Computed values

According to r²SCAN, Ti at the Σ7 (321)[-111] symmetric tilt grain boundary in bcc Mo (most stable site, one solute atom per 0.93 nm²) has a minimum Ti-Mo distance from the solute of 2.74 Å, a Bader charge of solute Ti of 1.22 e and a Voronoi volume VV of solute Ti of 18.6 Å3.